DFT results

crystal & space group & system & functional & remark & result & lab value \\
\hline
AlSiGeTaO$_{8}$ & I$\bar{4}$m2, #119 & - & LDA & - & mean electron mass 0.92 m_e & - \\
tantalum disilicide (TaSi$_{2}$) & P3$_{2}$12, #153 & neutral Ta-site vacancy, in the tantalum-rich limit, using a cell of 27 atoms & r²SCAN & - & defect formation energy 3.7 eV & - \\
ordered MgSn$_{0.5}$Si$_{0.5}$N$_{2}$ & I$\bar{4}$, #82 & neutral Mg-site vacancy (site 1 of 2), 32-site supercell & LDA & - & net spin moment of the cell 2 μB; largest spin moment on one atom 0.319 μB & - \\
ordered W$_{0.5}$Mo$_{0.5}$S$_{2}$ & P$\bar{6}$m2, #187 & Cl replacing S (next to 3 W), 1 in every 16 substituted & PBE+D3(BJ) & - & substitution energy 1.6 eV & - \\
Mg7Ge7C2N12 & P-1 & middle pair & PBE & - & net spin moment of the cell 0.000 μB; largest spin moment on one atom 0.000 μB & - \\
InAlS$_{3}$ & R3c, #161 & - & PBEsol & - & static permittivity 18 & - \\
ScAu$_{2}$(100) surface & I4/mmm, #139 & film thickness 3.5 Å & PBE & doubtful: it includes the strain energy of another functional's geometry & surface energy 1.7 J/m2 & - \\
ordered Zr$_{0.5}$Ti$_{0.5}$Si(010) surface & Pmn2$_{1}$, #31 & film thickness 20.3 Å & PBEsol & - & density of states within about 0.2 eV of the Fermi level 0.495 states/eV per atom & - \\
C & Fd-3m & (110) surface, 12.6 Å film, hydrogen-capped & PBEsol & - & ionization energy 3.0 eV & - \\
Hf$_{5}$ZrNi$_{3}$Pt$_{3}$Ge$_{6}$ & Pmm2, #25 & - & PET-OMat-S (machine-learned potential) & - & shear modulus (Hill average) 67.75 GPa; Young's modulus (Hill average) 175.0 GPa; highest zone-centre vibration of the computed cell 248.4 cm⁻¹; energy of mixing from Zr2NiPtGe2 and Hf2NiPtGe2 in the P-4m2 structure -0.504 meV/atom & - \\
ScInAl$_{2}$O$_{6}$ & P$\bar{3}$m1, #164 & - & LDA & - & hole mass (harmonic mean over directions) 1.548 m_e & - \\
FeB-type HfSi & Pnma & (100) surface, 3.4 Å film & LDA & - & work function 3.0 eV & - \\
maldonite (Au$_{2}$Bi) & - & Sb replacing Bi, 1 in every 8 substituted & PBEsol & - & substitution energy 0.3 eV & - \\
Cd$_{2}$ZnSTe$_{2}$(11$\bar{2}$0) surface & P3m1, #156 & film thickness 8.6 Å & HSE06@PBE & - & electron affinity 3.6 eV & - \\
rhombohedral bismuth(11$\bar{2}$0) surface & - & film thickness 11.5 Å & PBE & - & work function 4.2 eV & Bi (rhombohedral, R-3m): work function 4.34 eV \\
ordered In$_{0.5}$Ga$_{0.5}$N & Pmc2$_{1}$, #26 & - & revPBE & doubtful: it includes the strain energy of another functional's geometry & energy of formation -0.1 eV/atom & - \\
Heusler ScCu2In & Fm-3m & (110) surface, 9.1 Å film & PBE & - & density of states within about 0.2 eV of the Fermi level 0.630 states/eV per atom & - \\
TiNb$_{2}$MoN$_{4}$ & P$\bar{6}$m2, #187 & - & PBE & - & volume 10 Å³/atom & - \\
fluorite-type purple plague & - & - & r²SCAN & - & lattice constant a 6.010 Å; density 7.677 g/cm³; mean distance to the nearest neighbour 2.602 Å; shortest distance between two atoms 2.602 Å & a = 6.012 Å (fluorite), density 7.5 g/cm³ (C1) \\
luzonite-type In$_{0.75}$Ga$_{0.25}$As & P$\bar{4}$3m, #215 & neutral Ga-on-As antisite defect, 32 atoms per supercell, pure elements as reference & LDA & - & defect formation energy 1.8 eV & - \\
Cr2CoAl & F-43m & (110) surface, 4.0 Å film & MACE-MPA-0 (machine-learned potential) & - & surface energy 2.0 J/m2 & - \\
Ba$_{3}$Zr$_{2}$Nb$_{2}$O$_{12}$ & R$\bar{3}$m, #166 & - & PBEsol & - & volume 14 Å³/atom & - \\
ordered W$_{0.5}$Mo$_{0.5}$C(10$\bar{1}$0) surface & P$\bar{3}$m1, #164 & film thickness 10.1 Å & PBE & - & work function 4.6 eV & - \\
2H-tungsten diselenide & - & neutral W-site vacancy, 24-site supercell & LDA & doubtful & net spin moment of the cell 0.003 μB & - \\